r2SCAN meta-GGA gives the (111) surface of Pu3Ga (Pm-3m) (7.7 Å film) (remark: not the ground state) a work function of 3.09 eV.
GGA-PBEsol predicts that the (010) surface of Ti2VSi3 (Amm2) (3.7 Å film) has a work function of 4.57 eV.
r2SCAN meta-GGA predicts that an orthorhombic MgCaBa3(001) slab (Cmcm) (6.2 Å film) has a work function of 2.38 eV.
HSE06 hybrid DFT predicts that the (100) surface of BaRuRhP2 (I-4m2) (7.9 Å film) has a work function of 4.12 eV.
r2SCAN meta-GGA predicts that a cubic MoWNbTa(110) slab (F-43m) (4.5 Å film) has a work function of 4.56 eV.
HSE06 hybrid DFT gives the (100) surface of RhCo (I41/amd) (7.2 Å film) (remark: doubtful) a work function of 4.36 eV.
r2SCAN meta-GGA gives a slab cut parallel to the (11-20) plane of ReCsCl6 (about 14 Å thick (on the ordered crystal's own axes), with F for the outermost Cl) a work function of 6.28 eV.
GGA-PBEsol predicts that a rhombohedral BiCuS2(10-10) slab (R-3m) (10.8 Å film) has a work function of 5.25 eV.
r2SCAN meta-GGA gives a slab cut parallel to the (100) plane of Y2NBi (about 11 Å thick (on the ordered crystal's own axes)) (remark: doubtful) a work function of 3.29 eV.
rev-vdW-DF2 predicts that a tetragonal GaPt2CaSi(100) slab (P4/nmm) (8.3 Å film) has a work function of 4.05 eV.
mBEEF gives a slab cut parallel to the (100) plane of NbTa6 (about 10 Å thick ({210} on the underlying cubic axes), with Hf for the outermost Ta) a work function of 3.68 eV.
BEEF-vdW gives a tetragonal Cu3RuY4(110) slab (P4/mmm) (4.8 Å film) a work function of 3.31 eV.
HISS gives the (001) surface of RhPt2 (I41/amd) (11.6 Å film) a work function of 5.69 eV.
GGA-PBEsol predicts that the (001) surface of LuB12 (Fm-3m) (11.1 Å film) has a work function of 5.44 eV. Measurements on LuB12 (phase not stated) find a work function of 4.3 eV (compact sample, effective value at 1900 K, thermionic emission).
GGA-PBEsol gives a tetragonal AgNbZr2(110) slab (P4/mmm) (4.8 Å film) a work function of 3.98 eV.
GGA-PBEsol predicts that a rhombohedral NiPtO2(11-20) slab (R-3m) (4.3 Å film) (remark: not the ground state) has a work function of 4.88 eV.
rev-vdW-DF2 predicts that a two-dimensional crystal of rhombohedral SiTe (R-3m) (1 layer) (remark: doubtful) has a work function of 3.93 eV.
GGA-PBEsol predicts that a tetragonal Al2CuAg3(110) slab (P4mm) (10.7 Å film) has a work function of 4.54 eV.
HSE06 hybrid DFT gives a (110) film of Y3Pt2Ni (about 12 Å thick ({110} on the underlying cubic axes), with Ir for the outermost Pt) a work function of 3.34 eV.
DFT-LDA gives a cubic BiInRh(110) slab (F-43m) (20.5 Å film) a work function of 4.59 eV.
HSE06 hybrid DFT gives a slab cut parallel to the (10-10) plane of Al3CoNb2 (about 13 Å thick (on the ordered crystal's own axes), with Si for the outermost Al) a work function of 3.95 eV.
GGA-PBEsol predicts that a slab cut parallel to the (100) plane of RhRu5 (about 12 Å thick ({10-11} on the underlying hexagonal axes), with Ni for the outermost Ru) has a work function of 5.07 eV.
HSE06 hybrid DFT predicts that a monoclinic BiScS2(010) slab (C2/c) (9.1 Å film) has a work function of 4.41 eV.
HSE06 hybrid DFT gives Sn replacing Ti in a sheet of TaZrTiSe6 (1 in 4) a work function of 5.04 eV.